{"compound": "Sr2CaSn5", "space_group": "#63", "system": "(110) surface, Sn-terminated, with Sn and 2 Sr beneath", "method": "r2SCAN", "WF [eV]": 3.25}